r2SCAN+rVV10 gives a wurtzite AlN(0001) thin film sandwiched between TaC(110) electrodes under short-circuit conditions (8 cation planes thick, rock-salt TaC strained to fit the film, abrupt single-domain model, at the interface that the polarization points away from) (remark: not checked against measurements; an electrode reconstructed) a 2D density of Al(film)···Ta(electrode) close contacts of 14.4 per nm², a d$_{min}$(Al_film–Ta_electrode) of 2.72 Å and a mean contact distance between the film's aluminum and the electrode's tantalum atoms of 3.09 Å.